Simulation summary

the OH + H⁻ channel of DEA to gaseous H$_{2}$O was studied in PBE0-D3(BJ)//ωB97X-D3(BJ) (remark: not checked against measurements), where its 0 K thermochemical threshold energy equals 4.29 eV.
OH⁻ formation from Rh(OH)$_{3}$ by gas-phase DEA with loss of neutral Rh(OH)$_{2}$ was studied in ωB97M-V//ωB97X-D3(BJ) (remark: not checked against measurements), where its 0 K thermochemical threshold energy equals 0.83 eV.
Within PBE0-D3(BJ)//ωB97X-D3(BJ), the gas-phase dissociative electron attachment e⁻ + Mg(tBu)Cl → MgCl + tBu⁻ (remark: not checked against measurements) is found to have a 0 K thermochemical threshold energy of 2.08 eV.
the dipolar dissociation (DD) channel e⁻ + CrOBr → Br⁻ + [CrO]⁺ + e⁻ (gas phase) was studied in B2GP-PLYP-D3(BJ)//ωB97X-D3(BJ) (remark: not checked against measurements; spin-contaminated), where its 0 K thermochemical threshold energy equals 8.81 eV.
the gas-phase electron-impact dissociative ionization RhH(CO) + e⁻ → CO⁺ + RhH + 2e⁻ was studied in PBE0-D3(BJ)//ωB97X-D3(BJ) (remark: not checked against measurements), where its 0 K thermochemical threshold energy equals 16.07 eV.
the TaCl$_{2}$ + Br⁻ channel of DEA to gaseous TaCl$_{2}$Br was studied in B2GP-PLYP-D3(BJ)//ωB97X-D3(BJ) (remark: not checked against measurements; a ground state's spin is unsure), where its 0 K thermochemical threshold energy equals 0.89 eV.
the gas-phase dissociative ionization e⁻ + GeH(OMe)2 → GeH(OMe) + OCH3⁺ (rearranged) + 2 e⁻ was studied in ωB97M-V//ωB97X-D3(BJ) (remark: not checked against measurements), where its 0 K thermochemical threshold energy equals 9.20 eV.
Within B2GP-PLYP-D3(BJ)//ωB97X-D3(BJ), O-atom loss on electron ionization of gaseous RhOI (products: RhI⁺ + O + 2 e⁻) (remark: not checked against measurements; includes a large, rough spin-orbit shift; a ground state's spin is unsure) is found to have a 0 K thermochemical threshold energy of 12.32 eV.